amorphous InGaZnO4 (cooled at 270 K/ps), O atom (neighbours Ga at 1.82 Å (which has 4 O), In at 2.02 Å (5 O), Zn at 2.05 Å (4 O); 2.55 Å from the defect) at interstitial H (charge -1; as H on metal; nearest metals Zn at 1.7 Å, In at 2.0 Å, Zn at 2.1 Å, Ga at 2.7 Å and Ga at 3.4 Å)
functional: r2SCAN
remark: such values missed their lab check; a learned potential made the glass; usually not the lowest form at this charge
¹⁷O C_Q: 5.78 MHz
asymmetry parameter η of the electric field gradient tensor: 0.24

amorphous multicomponent oxide with In, Ga and Zn cations in a mole ratio of 4:2:3, O atom (of a hydroxyl; neighbours Zn at 1.98 Å (which has 5 O), In at 2.23 Å (5 O), In at 2.38 Å (6 O); H at 0.973 Å; 0.97 Å from the defect) at interstitial H (charge -1; as a hydroxyl; nearest metals Zn at 2.4 Å, In at 2.6 Å, In at 2.6 Å, In at 3.0 Å and In at 3.0 Å)
functional: LAK on r2SCAN geometries
remark: such values missed their lab check; a learned potential made the glass; it may ionize in a larger cell; metals trap two of the electrons, and in HSE06 such forms are almost never as stable as charge +1; includes a lasting rearrangement of the glass; the sign means little, as η is near 1
¹⁷O C_Q: -6.43 MHz
asymmetry parameter η of the electric field gradient tensor: 0.82

amorphous In-Zn oxide (In:Zn = 1:1), O atom (bonded to 2 In and 2 Zn; 2.87 Å from the defect) at interstitial H (charge +1; as a hydroxyl; nearest metals Zn at 2.2 Å, Zn at 2.4 Å, Zn at 2.5 Å, In at 2.6 Å and In at 2.7 Å)
functional: LAK on r2SCAN geometries
remark: such values missed their lab check; a learned potential made the glass; includes a lasting rearrangement of the glass
¹⁷O C_Q: 1.50 MHz

a-InGaO (In:Ga = 3:1), O atom (bonded to 3 In at 2.10 to 2.22 Å), no defects, quench #2
functional: r2SCAN
remark: such values missed their lab check; a learned potential made the glass
¹⁷O C_Q: 4.59 MHz
asymmetry parameter η of the electric field gradient tensor: 0.22

a-GaZnO (Ga:Zn = 5:1), O atom (bonded to 3 Ga; 2.83 Å from the defect) at interstitial H (charge -1; as a hydroxyl; nearest metals Ga at 2.3 Å, Zn at 2.4 Å, Ga at 2.5 Å, Ga at 2.6 Å and Ga at 2.7 Å)
functional: HSE06 on r2SCAN geometries
remark: such values missed their lab check; a learned potential made the glass; metals trap two of the electrons, and in HSE06 such forms are almost never as stable as charge +1; includes a lasting rearrangement of the glass
¹⁷O C_Q: 5.26 MHz

amorphous multicomponent oxide with In, Ga and Zn cations in a mole ratio of 5:1:6, O atom (bonded to 2 In and 2 Zn; 3.59 Å from the defect) at an O vacancy holding two H (charge 0; as two H on metals; the missing O was bonded to 2 In and 1 Ga; nearest metals Ga at 1.8 Å, In at 2.1 Å, Zn at 3.0 Å, In at 3.2 Å and Zn at 3.4 Å)
functional: r2SCAN
remark: such values missed their lab check; a learned potential made the glass; includes a lasting rearrangement of the glass
¹⁷O C_Q: -1.72 MHz
asymmetry parameter η of the electric field gradient tensor: 0.88